First-principles data

[harmonic transition-state theory on RPBE//rev-vdW-DF2] reaction Ru(C2H5)Cp(CO)2* → Ru(C2H4)Cp(CO)2* + H* on Ru(10-15) precovered with 11.8 H per nm², cell cross-section 1.69 nm^2 (remark: the barrier may be too high, as the path starts above the reactants' lowest state; may be too fast, as any rise to the separated fragments isn't counted): log10 of the reaction probability per collision from the gas (300 °C, if the layer doesn't block it) = -25.2